Calculated properties

compound & symmetry & theory & rigidity modulus [GPa] & Young modulus [GPa] \\
\hline
AlY$_9$Ge$_3$S$_{21}$ & R3 & r2SCAN meta-GGA & 31 & 82 \\
TiCu$_3$Te$_4$ & P$\bar{4}$3m & r2SCAN meta-GGA & 14 & 36 \\
SnMg$_2$SiN$_4$ & I$\bar{4}$2m & r2SCAN meta-GGA & 87 & 221 \\
RhZr$_{10}$Sb$_5$ & I422 & r2SCAN meta-GGA & 56 & 145 \\
Os$_3$ReSi$_4$ & R3 & r2SCAN meta-GGA & 81 & 219 \\
Fe$_2$Ca$_2$N$_3$ & C2/m & r2SCAN meta-GGA & 56 & 144 \\
NdTaO$_4$ (neodymium tantalate) & P2/c & r2SCAN meta-GGA & 72 & 187 \\
antiperovskite BiSr$_3$N & - & r2SCAN+rVV10 & 42 & 97 \\
MnPdSeO6 & P-31c & r2SCAN+U & 69 & 178 \\
CaMg30FeO32 & P4/mmm & r2SCAN+U & 128 & 305 \\
LiTi4N5 & C2/m & r2SCAN meta-GGA & 189 & 454 \\
Hf$_2$Tb$_2$O$_5$Se$_2$ & I4/mmm & r2SCAN meta-GGA & 58 & 150 \\